DFT results

Q: What does HSE12s give for AgCu4Ti3 (space group Pmm2)?
A: The N(E) within ~0.4 eV of E_F is 0.582 states/eV per atom.

Q: What does vdW-DF3-opt1 give for a (1 1 0) slab of CdMgTe2 (space group Pmn2_1) (11.9 Å film)?
A: The theoretical VBM–CBM gap is 1.73 eV.

Task: estimate the HISS result for Bi substituting for Se (next to 3 Li, 2 Mn and 1 Sc) in Li2ScMnSe4 (space group P2/m) (1 in 16).
Answer: total spin moment m_s of the cell 15 Bohr magnetons and max. atomic spin moment m_s 4.498 Bohr magnetons

Q: What does HSE give for CaCs2SSe3Zn2 (space group Cm)?
A: The K_0 is 26 GPa.

Q: What does TM give for a neutral In antisite on the Na site (site 1 of 2) in BiI6InNa2 (space group R3) (40-atom cell, from the pure elements) (remark: doubtful: it includes the strain energy of another functional's geometry)?
A: The formation energy E_f is 2.09 eV.

Q: What does r2SCAN+SOC give for Bi2SiTi4 (space group I4/mcm) (remark: doubtful: it includes the strain energy of another functional's geometry)?
A: The E_form is -0.49 eV atom⁻¹.

Task: estimate the DFT-LDA result for N substituting for C in Hf2Ru6C (space group Fm-3m) (1 in 4).
Answer: N(E) within ~0.4 eV of E_F 1.006 states/eV per atom

Q: What does GGA-PBEsol give for Nb2O5 (space group C2/m)?
A: The length of lattice vector a is 8.439 Å, the cell length b is 6.713 Å, the lattice parameter c is 5.687 Å and the conventional-cell β is 129.8 deg.

Q: What does HSE12s give for a (0 1 0) slab of Ba2O2RuSe2 (space group C2/m) (4.0 Å film)?
A: The magnetic moment is 0.29 μB/atom.

Task: estimate the r²SCAN result for Ni3Pt2Sn4 (space group P3m1).
Answer: length of lattice vector a 4.166 Å, lattice parameter c 10.44 Å, ρ_calc 11.02 g/cm³, nearest-neighbor distance averaged over all atoms 2.573 Å and min. internuclear distance 2.407 Å

Task: estimate the PBEsol+D3(BJ) result for a (1 0 0) slab of AgCl5K4 (space group I4) (14.3 Å film).
Answer: ionisation energy 5.03 eV

Task: estimate the r²SCAN result for a neutral Zr monovacancy (site 2 of 2) in Cr2N5Zr3 (space group C2/m) (30-atom cell).
Answer: N(E) within ~0.4 eV of E_F 0.207 states/eV per atom, spin polarization near the Fermi level -17.52 %, total spin moment m_s of the cell 14.65 Bohr magnetons and max. atomic spin moment m_s 2.442 Bohr magnetons

Q: What does r²SCAN give for a neutral Ta antisite on the Nb site in Nb4Si3Ta (space group C2/c) (32-atom cell, from the pure elements)?
A: The formation energy E_f is 0.15 eV.

Q: What does r2SCAN+rVV10 give for a neutral Bi antisite on the Ni site in BiNiSe (space group P2_13) (24-atom cell, from the pure elements)?
A: The formation energy E_f is 2.35 eV.

Q: What does GAM give for a Fe-for-Ru substitution in I3Ru (space group P6_3/mcm) (1 in 6)?
A: The N(E) within ~0.4 eV of E_F is 1.003 states/eV per atom, the spin polarization near the Fermi level is -4.80 %, the total spin moment m_s of the cell is 4.862 Bohr magnetons and the max. atomic spin moment m_s is 3.474 Bohr magnetons.

Task: estimate the GGA-PBEsol result for AlNb2V3 (space group R-3m).
Answer: cell volume per atom 14.9 Å³ per atom

Q: What does HISS give for the (11-20) surface of ScTe (space group P63/mmc) (4.1 Å film)?
A: The work function φ is 3.70 eV.

Task: estimate the r²SCAN result for Zr2Co2Ga (space group C2/m).
Answer: cell volume per atom 15.7 Å³ per atom

Task: estimate the r²SCAN result for a neutral Rh antisite on the Al site (next to 5 Al) in Al6BaRh (space group P4/mmm) (32-atom cell).
Answer: mean outward relaxation of the nearest neighbours around the defect -0.134 Å and largest displacement of a host atom 0.159 Å

Q: What does PET-OMat-S (machine-learned potential) give for the (11-20) surface of EuAl2Ge2 (space group P-3m1) (6.3 Å film)?
A: The surface energy γ is 0.78 J m⁻².

Q: What does DFT-LDA give for a neutral Bi monovacancy in Bi2InTi5 (space group C2/c) (32-atom cell, from the pure elements) (remark: doubtful: it includes the strain energy of another functional's geometry)?
A: The formation energy E_f is 2.09 eV.

Task: estimate the rev-vdW-DF2 result for a neutral Au antisite on the Ca site in AlAuCa (space group Pnma) (24-atom cell, from the pure elements) (remark: doubtful: it includes the strain energy of another functional's geometry).
Answer: formation energy E_f 1.45 eV

Task: estimate the r²SCAN result for a (1 1 0) slab of LaNb2O6 (space group C2/m) (14.7 Å film).
Answer: nearest-neighbor distance averaged over all atoms 1.958 Å, distance between the top and bottom atomic planes of the slab 13.85 Å and min. internuclear distance 1.796 Å

Task: estimate the r²SCAN result for a neutral Zr antisite on the Ba site in Ba2O6YZr (space group C2/m) (30-atom cell) (remark: doubtful: the result may have an error that comes from the set-up or the analysis).
Answer: mean outward relaxation of the nearest neighbours around the defect -0.634 Å